Simulation summary

Crystal  System  Method  Remark  Result
uncovered (0001) face of ruthenium  C atom (in C8H20N2Si; bonded to 3 H and C; one of 4 alike) of reacted SiH2(NEt2)2 (split into C8H20N2Si (on Ru) and 2 × H (on Ru)), 0.63 nm⁻² coverage  PBEsol ΔSCF on r2SCAN+rVV10 geometries  its lab check passed, but had no case like this; other products may be lower; a charge-transfer final state, so the main line may lie higher  Fermi-referenced C 1s XPS binding energy calibrated to a single measured peak 284.88 eV
α-cristobalite SiO2(101) with 4.9 single silanols per nm²  C atom (in C8H23HfN4; bonded to 3 H and N; C-N 1.45 Å; one of 2 alike) of the adsorbed product of the step O-Hf(NEtMe)3* + Me2NNH2 → O-Hf(NEtMe)2(NHNMe2)* + HNEtMe (earlier: Hf(NEtMe)4 binds at O-H and loses NEtMe as HNEtMe), coverage 0.61 per nm²  PBEsol ΔSCF on r2SCAN+rVV10 geometries  its lab check passed, but had no case like this; the product may have lower forms  E_B(C 1s) (adsorbate-free surface E_vac = 0, calibrated to one experimental line) 290.61 eV
Mo(110)-(2×1) with 0.5 ML of O in threefold hollow sites  C atom (in C3H9Si; bonded to 3 H and Si; one of 3 alike) of reacted SiMe3(OEt) (split into C3H9Si (on O) and C2H5O (on Mo)), 0.89 nm⁻² coverage  PBEsol ΔSCF on r2SCAN+rVV10 geometries  its lab check passed, but had no case like this; other products may be lower  Fermi-referenced C 1s XPS binding energy calibrated to a single measured peak 284.14 eV
a-Al2O3 functionalized with OH at 7.2 groups/nm²  C atom (bonded to 2 H, N and C) of intact adsorbed BuNH2, 0.90 nm⁻² coverage  HSE06 ΔSCF on r2SCAN+rVV10 geometries  one small patch, and a learned potential made the glass; the surface is metastable, as it has a lower form  E_B(C 1s) (adsorbate-free surface E_vac = 0, calibrated to one experimental line) 291.77 eV
clean RuAl(110) slab  C atom (bonded to H, 2 C and Ru; C-C 1.44 to 1.46 Å, C-Ru 2.12 Å; one of 2 alike) of intact adsorbed Ru(EtCp)2, 1.00 nm⁻² coverage  RPBE ΔSCF on r2SCAN+rVV10 geometries  its lab check passed, but had no case like this; partly dissociated, with a bond stretched by over 18%; at best metastable, as a reacted form is lower  Fermi-referenced C 1s XPS binding energy calibrated to a single measured peak 284.15 eV
Si(100)-(2×1) with every dimer capped by one OH and one H, the OH groups aligned on one side of the row  C atom (bonded to 3 H and C; one of 3 alike) of intact adsorbed GaEt3, 0.85 nm⁻² coverage  r2SCAN ΔSCF on r2SCAN+rVV10 geometries  its lab check passed, but had no case like this  E_B(C 1s) (adsorbate-free surface E_vac = 0, calibrated to one experimental line) 288.78 eV
a-HfO2 functionalized with OH at 6.7 groups/nm²  C atom (bonded to 2 H and 2 C; one of 2 alike) of intact adsorbed trimethyl(pyrrolidino)silane, 0.84 nm⁻² coverage  r2SCAN ΔSCF on r2SCAN+rVV10 geometries  its lab check passed, but had no case like this; one small patch, and a learned potential made the glass  E_B(C 1s) (adsorbate-free surface E_vac = 0, calibrated to one experimental line) 289.51 eV